[transition-state theory on r2SCAN+rVV10] bare Ru(0001), reaction Hf(NMe2)4 → C8H23HfN4* + H* (by C-H scission; Hf(NMe2)4 = tetrakis(dimethylamido)hafnium) at a full inhibitor layer of diethyl disulfide (bound by Et2S2 → 2 C2H5S*; 2.5 per nm²), less one molecule per cell,, 1.57 nm² cell, gas at 10 Pa (remark: not checked against measurements; an unconfirmed saddle; with estimated vibrations): Arrhenius activation energy of the reaction from the adsorbed state (250 °C) = 0.81 eV, log10 of the prefactor of the reaction from the adsorbed state in s⁻¹ (250 °C) = 13.1, log10 of the rate constant of the reaction from the adsorbed state in s⁻¹ (250 °C) = 5.3, log10 of the reaction probability per collision (250 °C) = -3.8
[transition-state theory on optB88-vdW//r2SCAN+rVV10] OH-terminated α-cristobalite SiO2(101) (single silanols, 4.9 OH/nm²), reaction O-H* + Ru(tmm)(CO)3 → O-Ru(CO)3(tmm·H)* (Ru(tmm)(CO)3 = tricarbonyl(trimethylenemethane)ruthenium) at a full inhibitor layer of (dimethylamino)trimethylsilane (bound by SiMe3(NMe2) + H* → SiC3H9* + C2H7N; 2.5 per nm²), less one molecule per cell,, in-plane cell area 1.63 nm², pressure of the gas 10 Pa (remark: not checked against measurements; with estimated vibrations): Arrhenius activation energy of the reaction from the adsorbed state (250 °C) = 1.10 eV, log10 of the rate constant of the reaction from the adsorbed state in s⁻¹ (250 °C) = 1.6, log10 of the reverse rate constant in s⁻¹ (250 °C) = 2.9, log10 of the forward rate per site in s⁻¹, ignoring the reverse reaction (250 °C) = -3.8
[transition-state theory on optB88-vdW//r2SCAN+rVV10] bare TiN(100) slab, reaction [CH3S]* + Mo(CO)6 → [CH3S]Mo(CO)5* + CO at a full inhibitor layer of methanethiol (bound by MeSH → CH3S* + ½ H2; 6.2 per nm²), in-plane cell area 1.78 nm², pressure of the gas 10 Pa (remark: not checked against measurements; from a constrained structure, not a true saddle; with estimated vibrations): Arrhenius activation energy of the reaction from the adsorbed state (250 °C) = 1.55 eV, log10 of the rate constant of the reaction from the adsorbed state in s⁻¹ (250 °C) = -4.3, log10 of the reverse rate constant in s⁻¹ (250 °C) = 6.2, log10 of the reaction probability per collision (250 °C) = -16.9
[transition-state theory on r2SCAN+rVV10] Cu (111), bare, reaction HfCp(NMe2)3 → Hf(C5H5)(NMe2)2* + NMe2* (HfCp(NMe2)3 = (cyclopentadienyl)tris(dimethylamido)hafnium) at a full inhibitor layer of octylphosphonic acid (bound by OctPO3H2 → PC8H18O3* + ½ H2; 5.4 per nm²), in-plane cell area 1.48 nm², pressure of the gas 10 Pa (remark: not checked against measurements; a structure isn't fully relaxed; a surface atom is drawn up, over an unknown barrier; from a constrained structure, not a true saddle; its electronic state is in doubt; with estimated vibrations): Arrhenius activation energy of the reaction from the adsorbed state (250 °C) = 4.37 eV, log10 of the prefactor of the reaction from the adsorbed state in s⁻¹ (250 °C) = 9.8, log10 of the rate constant of the reaction from the adsorbed state in s⁻¹ (250 °C) = -32.3, log10 of the reaction probability per collision (250 °C) = -47.1
[transition-state theory on r2SCAN+rVV10] bare a-HfO2, reaction Ru(tmm)(CO)3 → Ru(tmm)(CO)2* + CO (Ru(tmm)(CO)3 = tricarbonyl(trimethylenemethane)ruthenium) at a full inhibitor layer of aniline (bound by aniline → C6H6N* + H*; 1.7 per nm²), less one molecule per cell,, in-plane cell area 1.19 nm², pressure of the gas 10 Pa (remark: not checked against measurements; one patch of a glass that a learned potential made; the reference layer relaxed to a lower form; with estimated vibrations): Arrhenius activation energy of the reaction from the adsorbed state (250 °C) = 1.47 eV, log10 of the prefactor of the reaction from the adsorbed state in s⁻¹ (250 °C) = 13.1, log10 of the rate constant of the reaction from the adsorbed state in s⁻¹ (250 °C) = -1.0, log10 of the reverse rate constant in s⁻¹ (250 °C) = 7.9, Arrhenius activation energy of desorption of the gaseous product (250 °C) = 0.40 eV, log10 of the prefactor of desorption of the gaseous product in s⁻¹ (250 °C) = 15.0
[transition-state theory on rev-vdW-DF2//r2SCAN+rVV10] W (110), bare, reaction LaCp3 → LaCp3* (between the inhibitors; LaCp3 = tris(cyclopentadienyl)lanthanum) at a full inhibitor layer of (dimethylamino)trimethylsilane (bound by SiMe3(NMe2) → SiC5H14N* + ½ H2; 2.0 per nm²), in-plane cell area 1.48 nm², pressure of the gas 10 Pa (remark: not checked against measurements; from a constrained structure, not a true saddle; may include the layer's own decomposition; the inhibitors move aside, over an unknown barrier; the top is only an upper limit; the top may be a constrained point on the way into the layer; with estimated vibrations): Arrhenius activation energy of the reaction from the adsorbed state (250 °C) = 0.52 eV
[transition-state theory on r2SCAN+rVV10] wurtzite CoO(0001) with 5.7 bridging OH per nm² (a model of cobalt's native oxide), reaction O-H* + Hf(NMe2)4 → O-Hf(NMe2)3* + HNMe2 (Hf(NMe2)4 = tetrakis(dimethylamido)hafnium) at a full inhibitor layer of bis(dimethylamino)dimethylsilane (bound by SiMe2(NMe2)2 + H* → SiC4H12N* + C2H7N; 2.8 per nm²), less one molecule per cell,, 1.40 nm² cell, gas at 10 Pa (remark: not checked against measurements; from a constrained structure, not a true saddle; with estimated vibrations): Arrhenius activation energy of the reaction from the adsorbed state (250 °C) = 0.40 eV, log10 of the rate constant of the reaction from the adsorbed state in s⁻¹ (250 °C) = 6.1, log10 of the reverse rate constant in s⁻¹ (250 °C) = 11.8, log10 of the reaction probability per collision (250 °C) = -6.2
[transition-state theory on optB88-vdW//r2SCAN+rVV10] bare TaN(100) (cubic, distorted), reaction RuCpEt(CO)2 → Ru(C5H5)(CO)2* + Et* (RuCpEt(CO)2 = dicarbonyl(cyclopentadienyl)(ethyl)ruthenium), in-plane cell area 1.54 nm², pressure of the gas 10 Pa (remark: r2SCAN+rVV10 missed its lab check on sticking probabilities; a structure isn't fully relaxed; its electronic state is in doubt; the ideal slab's distortion is peculiar to this cell): Arrhenius activation energy of the reaction from the adsorbed state (250 °C) = 0.60 eV, log10 of the rate constant of the reaction from the adsorbed state in s⁻¹ (250 °C) = 7.4, log10 of the reverse rate constant in s⁻¹ (250 °C) = -3.4, log10 of the reaction probability per collision (250 °C) = 0.0
[transition-state theory on rev-vdW-DF2//r2SCAN+rVV10] Si(100)-(2×1), with one H on each dimer atom, carrying the product of Mo(cht)(CO)3 → Mo(cht)(CO)2* + CO, reaction Mo(cht)(CO)2* + H2 → MoH(CO)2(cht·H)* (and then MoC9H10O2 leaves to the gas), in-plane cell area 1.18 nm², pressure of the gas 10 Pa (remark: not checked against measurements; with estimated vibrations): Arrhenius activation energy of the reaction from the adsorbed state (250 °C) = 1.14 eV, log10 of the rate constant of the reaction from the adsorbed state in s⁻¹ (250 °C) = -0.1, log10 of the reverse rate constant in s⁻¹ (250 °C) = 9.3, log10 of the reaction probability per collision (250 °C) = -12.5
[transition-state theory on HSE06-D3(BJ)//r2SCAN+rVV10] 4H-SiC(0001), with one OH on each top Si atom, reaction O-H* + Hf(MeCp)2Me(OMe) → O-Hf(MeCp)2(OMe)* + CH4 (Hf(MeCp)2Me(OMe) = methoxo(methyl)bis(methylcyclopentadienyl)hafnium), 0.98 nm² cell, gas at 10 Pa (remark: r2SCAN+rVV10 missed its lab check on sticking probabilities; on the hexagonally stacked one of this polytype's two terraces; the saddle may be that of another motion): Arrhenius activation energy of the reaction from the adsorbed state (250 °C) = 1.28 eV, log10 of the rate constant of the reaction from the adsorbed state in s⁻¹ (250 °C) = -2.0, log10 of the reverse rate constant in s⁻¹ (250 °C) = -5.1, log10 of the reaction probability per collision (250 °C) = -13.3
[transition-state theory on r2SCAN+rVV10] a-WO3 surface (4.1 OH nm⁻²) representing the native oxide of tungsten, reaction C5H13O2Si* + H2O → C5H14O3Si + H* at a full inhibitor layer of trimethoxy(propyl)silane (bound by Si(nPr)(OMe)3 + H* → SiC5H13O2* + CH4O; 2.0 per nm²), in-plane cell area 1.46 nm², pressure of the gas 10 Pa (remark: this method missed its lab check on layers' densities and losses; one patch of a glass that a learned potential made): Arrhenius activation energy of the reaction from the adsorbed state (250 °C) = 0.88 eV, log10 of the prefactor of the reaction from the adsorbed state in s⁻¹ (250 °C) = 10.6, log10 of the rate constant of the reaction from the adsorbed state in s⁻¹ (250 °C) = 2.1, log10 of the reverse rate constant in s⁻¹ (250 °C) = 3.2, Arrhenius activation energy of desorption of the gaseous product (250 °C) = 1.07 eV, log10 of the prefactor of desorption of the gaseous product in s⁻¹ (250 °C) = 19.4
[transition-state theory on optB88-vdW//r2SCAN+rVV10] Cl-terminated Si0.5Ge0.5(100)-(2×1) (one Cl per dimer atom), reaction GeCl4 → GeCl3* + Cl* (opening one of the surface's Si-Ge bonds), in-plane cell area 1.22 nm², pressure of the gas 10 Pa (remark: r2SCAN+rVV10 missed its lab check on sticking probabilities; a lower path may exist; one random arrangement of the alloy): Arrhenius activation energy of the reaction from the adsorbed state (250 °C) = 2.50 eV, log10 of the rate constant of the reaction from the adsorbed state in s⁻¹ (250 °C) = -11.7, log10 of the reverse rate constant in s⁻¹ (250 °C) = -2.1, log10 of the forward rate per site in s⁻¹, ignoring the reverse reaction (250 °C) = -20.4